{"formula": "AgZn2AlS4", "sg": "I-4", "xc": "DFT-r2SCAN", "shear elastic modulus [GPa]": 28, "Young's modulus E [GPa]": 75}
{"formula": "Ta5W11", "sg": "Pm", "xc": "DFT-r2SCAN", "shear elastic modulus [GPa]": 124, "Young's modulus E [GPa]": 324}
{"formula": "Nb6GeC3", "sg": "P2_1/m", "xc": "DFT-r2SCAN", "shear elastic modulus [GPa]": 98, "Young's modulus E [GPa]": 257}
{"formula": "osarsite (OsAsS)", "sg": "P21/c", "xc": "r²SCAN+rVV10", "shear elastic modulus [GPa]": 131, "Young's modulus E [GPa]": 319}
{"formula": "ZrFe4Si2", "sg": "Pnnm", "xc": "DFT-r2SCAN", "shear elastic modulus [GPa]": 76, "Young's modulus E [GPa]": 194}
{"formula": "Hf6CN2", "sg": "P-31m", "xc": "DFT-r2SCAN", "shear elastic modulus [GPa]": 75, "Young's modulus E [GPa]": 197}
{"formula": "WMo3", "sg": "Pm-3n", "xc": "DFT-r2SCAN", "shear elastic modulus [GPa]": 113, "Young's modulus E [GPa]": 299}
{"formula": "CuHgMn2O6", "sg": "P-1", "xc": "r²SCAN+U", "shear elastic modulus [GPa]": 38, "Young's modulus E [GPa]": 107}
{"formula": "h-yttrium indium oxide", "xc": "r²SCAN+rVV10", "shear elastic modulus [GPa]": 64, "Young's modulus E [GPa]": 170}
{"formula": "MgZn3S4", "sg": "P-43m", "xc": "DFT-r2SCAN", "shear elastic modulus [GPa]": 30, "Young's modulus E [GPa]": 80}
{"formula": "IrV3O9", "sg": "C2/c", "xc": "r²SCAN+U", "shear elastic modulus [GPa]": 27, "Young's modulus E [GPa]": 69}
{"formula": "AuTl2Sn3", "sg": "Cm", "xc": "DFT-r2SCAN", "shear elastic modulus [GPa]": 10, "Young's modulus E [GPa]": 28}
{"formula": "Ni3Cu4", "sg": "I4/mmm", "xc": "DFT-r2SCAN", "shear elastic modulus [GPa]": 73, "Young's modulus E [GPa]": 194}
{"formula": "alpha-manganese arsenide", "sg": "P6_3/mmc", "xc": "DFT-r2SCAN", "shear elastic modulus [GPa]": 44, "Young's modulus E [GPa]": 110}
{"formula": "Ce3VO6", "sg": "R-3", "xc": "r²SCAN+U", "shear elastic modulus [GPa]": 42, "Young's modulus E [GPa]": 112}
{"formula": "YPtBr", "sg": "P-3m1", "xc": "DFT-r2SCAN", "shear elastic modulus [GPa]": 9, "Young's modulus E [GPa]": 24}
{"formula": "Cd2TeS", "sg": "P3m1", "xc": "r²SCAN+rVV10", "shear elastic modulus [GPa]": 14, "Young's modulus E [GPa]": 38}
{"formula": "VS2I2", "sg": "P-1", "xc": "r²SCAN+rVV10", "shear elastic modulus [GPa]": 10, "Young's modulus E [GPa]": 26}
{"formula": "ScMoSi", "sg": "Pnma", "xc": "DFT-r2SCAN", "shear elastic modulus [GPa]": 93, "Young's modulus E [GPa]": 230}
{"formula": "L12 PaIr3", "xc": "DFT-r2SCAN", "shear elastic modulus [GPa]": 138, "Young's modulus E [GPa]": 356}
{"formula": "Be2C", "sg": "Fm-3m", "experimental value": "Young's modulus 314.4 GPa (CaF2 type)", "xc": "r²SCAN+rVV10", "shear elastic modulus [GPa]": 244, "Young's modulus E [GPa]": 526}
{"formula": "LaMoO4", "sg": "P2_1/c", "xc": "DFT-r2SCAN", "shear elastic modulus [GPa]": 23, "Young's modulus E [GPa]": 61}
{"formula": "In5Sb3S3", "sg": "Pmm2", "xc": "r²SCAN+rVV10", "shear elastic modulus [GPa]": 12, "Young's modulus E [GPa]": 31}
{"formula": "AgHg2AlSe4", "sg": "I-42m", "xc": "r²SCAN+rVV10", "shear elastic modulus [GPa]": 14, "Young's modulus E [GPa]": 39}